gaseous ZrCl4(NCMe), name: (acetonitrile)tetrachlorozirconium | ωB97M-V//ωB97X-D3(BJ) | Zr-centred 4d character of the orbital holding the additional electron in the structurally rearranged anion: 29 % | N-centred 2p character of the orbital holding the additional electron in the structurally rearranged anion: 28 % | C-centred 2p character of the orbital holding the additional electron in the structurally rearranged anion: 17 % | Cl-centred 3p character of the orbital holding the additional electron in the structurally rearranged anion: 13 % | excess-electron MO character beyond the occupied free-atom AO shells in the rearranged anion: 7 % | RMS radius of the excess-electron orbital in the rearranged anion: 2.0 Å